formula	symmetry	system	functional	result
ReSSe	R3m	-	rev-vdW-DF2	lattice parameter along the a axis 3.154 Å; c lattice constant 19.53 Å; calculated density 8.803 g/cm³; average nearest-neighbor distance 2.448 Å
MoZnF6	R-3	-	r2SCAN	lattice parameter along the a axis 5.057 Å; c lattice constant 14.14 Å; calculated density 4.379 g/cm³; average nearest-neighbor distance 1.973 Å
PdZrSc2	P4/mmm	biaxially strained by +0.5% in the (001) plane	r2SCAN	lattice parameter along the a axis 3.337 Å; c lattice constant 7.505 Å; calculated density 5.714 g/cm³; average nearest-neighbor distance 2.936 Å; minimum first-shell coordination distance d_min of Zr 3.196 Å; longest Zr–neighbour distance in the first coordination sphere 3.337 Å
CrAlZr6O2	Amm2	at a pressure of 4 GPa	r2SCAN	lattice parameter along the a axis 8.762 Å; unit-cell edge length b 3.323 Å; c lattice constant 11.29 Å; calculated density 6.651 g/cm³; average nearest-neighbor distance 2.375 Å; minimum first-shell coordination distance d_min of Zr 2.260 Å
CdMgGe	F-43m	under uniaxial strain of +0.75% in the [111] direction	r2SCAN	lattice parameter along the a axis 6.423 Å; calculated density 5.249 g/cm³; average nearest-neighbor distance 2.777 Å; minimum first-shell coordination distance d_min of Cd 2.777 Å; longest Cd–neighbour distance in the first coordination sphere 2.793 Å; ⟨ε⊥⟩ -0.173 %
VMo3Se3Te5	P3m1	-	r²SCAN+rVV10	lattice parameter along the a axis 3.470 Å; c lattice constant 27.44 Å; calculated density 7.043 g/cm³; average nearest-neighbor distance 2.625 Å; minimum first-shell coordination distance d_min of Se 2.493 Å; longest Se–neighbour distance in the first coordination sphere 2.559 Å
SnMg7	P-6m2	-	r2SCAN	lattice parameter along the a axis 6.282 Å; c lattice constant 5.255 Å; calculated density 2.671 g/cm³; average nearest-neighbor distance 3.128 Å
Hg3S2Se	P63mc	biaxially strained by +1% in the (0001) plane	r2SCAN	lattice parameter along the a axis 4.299 Å; c lattice constant 20.72 Å; calculated density 7.458 g/cm³; average nearest-neighbor distance 2.601 Å; minimum first-shell coordination distance d_min of S 2.580 Å; longest S–neighbour distance in the first coordination sphere 2.598 Å